First-principles data

W2Se3Te [C2/m, no. 12], isolated sheet, 2 monolayers by HSE06@PBE → conduction band minimum below the vacuum level 3.11 eV
wurtzite InN [P63mc], (11-20) surface, 5.4 Å film by GGA-PBE → conduction band minimum below the vacuum level 4.82 eV; vs measured: InN (P63mc): electron affinity 5.8 eV (approximate value)
cubic barium dichloride, (111) facet, film thickness 16.7 Å by GGA-PBEsol → conduction band minimum below the vacuum level 1.67 eV
MgS [P63mc], (10-10) surface, 3.4 Å film by DFT-LDA → conduction band minimum below the vacuum level 2.91 eV